DFT results

| compound | space group | system | functional | remark | result |
|---|---|---|---|---|---|
| O2Sb | C2/c | in the unit cell of BiO2 | PBEsol | - | nearest-neighbor distance averaged over all atoms 2.040 Å; mean radius of the first coordination shell around the antimony site 2.098 Å |
| MoReSe6Ta | Cm | applied [001]–[010] shear of +2.25% | r2SCAN+D3(BJ) | - | nearest-neighbor distance averaged over all atoms 2.521 Å; shortest Ta nearest-neighbour distance 2.554 Å; longest Ta bond length in the first coordination shell 2.580 Å |
| PdSi2Ti | P4/mmm | +2% (001) biaxial strain, out-of-plane dimension fixed | r2SCAN | - | nearest-neighbor distance averaged over all atoms 2.695 Å; shortest Ti nearest-neighbour distance 2.695 Å; longest Ti bond length in the first coordination shell 2.871 Å |
| LiLu2O6Ru | C2/m | in the unit cell of LiLa2RuO6 | PBEsol | - | nearest-neighbor distance averaged over all atoms 2.027 Å; average distance from the Lu site to its 5 nearest neighbors 2.242 Å |
| Pt4SiGe3 | R3m | on the lattice of Sn4SiGe3 | r2SCAN | doubtful: a control may not isolate what it is meant to, or may not be quite as described | nearest-neighbor distance averaged over all atoms 2.567 Å; average distance from the Pt site to its 4 nearest neighbors 2.608 Å |
| Co4CuNi3 | P2/m | in the unit cell of Co4Ni3Ag | PBEsol | - | nearest-neighbor distance averaged over all atoms 2.479 Å; average distance from the Cu site to its 12 nearest neighbors 2.527 Å |
| SZr | P4/nmm | +3% (110) biaxial strain, out-of-plane dimension fixed | r2SCAN | - | nearest-neighbor distance averaged over all atoms 2.625 Å; shortest S nearest-neighbour distance 2.625 Å; longest S bond length in the first coordination shell 3.022 Å |
| Sc2Te3 | Fddd | applied [100]–[001] shear of +1.2% | HSE06 | - | nearest-neighbor distance averaged over all atoms 2.899 Å; shortest Te nearest-neighbour distance 2.892 Å; longest Te bond length in the first coordination shell 2.968 Å |
| FeO6Pb2Zr | Fm-3m | in the unit cell of TiFePb2O6 | r2SCAN | - | nearest-neighbor distance averaged over all atoms 2.055 Å; average distance from the Zr site to its 6 nearest neighbors 2.054 Å |
| Al4In2P3Sb3 | P-4m2 | in the unit cell of Ga2Al4P3Sb3 | r2SCAN | - | nearest-neighbor distance averaged over all atoms 2.452 Å; average distance from the In site to its 4 nearest neighbors 2.611 Å |
| Ir4Mg2Si4Sr | I-42m | under uniaxial strain of -3% in the [100] direction, other dimensions fixed | r2SCAN | - | nearest-neighbor distance averaged over all atoms 2.437 Å; shortest Si nearest-neighbour distance 2.261 Å; longest Si bond length in the first coordination shell 2.431 Å |
| BaCaCuGe3Zn4 | P-4m2 | +3% (001) biaxial strain, out-of-plane dimension fixed | r2SCAN | - | nearest-neighbor distance averaged over all atoms 2.727 Å; shortest Zn nearest-neighbour distance 2.485 Å; longest Zn bond length in the first coordination shell 2.772 Å |
| AuBi2Cu2Ni3 | Amm2 | in the unit cell of Ni3AuCu2Sn2 | r2SCAN | - | nearest-neighbor distance averaged over all atoms 2.561 Å; average distance from the Bi site to its 12 nearest neighbors 2.753 Å |
| CoFe2MnNi2 | Pmmm | in the unit cell of MnFe2PtNi2 | PBEsol | - | nearest-neighbor distance averaged over all atoms 2.519 Å; average distance from the Co site to its 12 nearest neighbors 2.545 Å |
| Pb4S2SnTe3 | I4mm | +1.6% (001) biaxial strain, out-of-plane dimension fixed | HSE06 | - | nearest-neighbor distance averaged over all atoms 2.948 Å; shortest Te nearest-neighbour distance 3.080 Å; longest Te bond length in the first coordination shell 3.642 Å |
| R-Nb2O5 | C2/m | +2% (010) biaxial strain, out-of-plane dimension fixed | HSE06 | - | nearest-neighbor distance averaged over all atoms 1.845 Å; shortest O nearest-neighbour distance 1.753 Å; longest O bond length in the first coordination shell 2.234 Å |
| AlCo4Ti5 | P4/mmm | -3% (110) biaxial strain, out-of-plane dimension fixed | PBEsol | - | nearest-neighbor distance averaged over all atoms 2.486 Å; shortest Al nearest-neighbour distance 2.727 Å; longest Al bond length in the first coordination shell 2.831 Å |
| BaO6TeW | P3 | - | r2SCAN | doubtful: two programs disagree under PBEsol | nearest-neighbor distance averaged over all atoms 1.940 Å |
| InAl2Sb3 | Imm2 | +2.25% shear strain between [010] and [100] | r2SCAN | - | nearest-neighbor distance averaged over all atoms 2.698 Å; shortest Sb nearest-neighbour distance 2.672 Å; longest Sb bond length in the first coordination shell 2.837 Å |
| Hg4PbTe5 | R-3m | on the lattice of Cd4PbTe5 | r2SCAN | - | nearest-neighbor distance averaged over all atoms 3.055 Å; average distance from the Hg site to its 6 nearest neighbors 3.060 Å |
| Cd4Se4SnTe | R3m | in the unit cell of SnGe4Se4Te | r2SCAN+rVV10 | - | nearest-neighbor distance averaged over all atoms 2.878 Å; average distance from the Cd site to its 6 nearest neighbors 2.885 Å |
| Pb2CdS2Se | Imm2 | +1.5% shear strain between [001] and [100] | HSE06 | - | nearest-neighbor distance averaged over all atoms 2.779 Å; shortest S nearest-neighbour distance 2.663 Å; longest S bond length in the first coordination shell 3.094 Å |
| AuSbSe | C2/m | in the unit cell of AuSbTe | r2SCAN | - | nearest-neighbor distance averaged over all atoms 2.650 Å; average distance from the Se site to its 4 nearest neighbors 2.845 Å |
| GaHg2NaS4 | I-42m | in the unit cell of AgHg2GaS4 | PBEsol | - | nearest-neighbor distance averaged over all atoms 2.381 Å; average distance from the Na site to its 4 nearest neighbors 2.605 Å |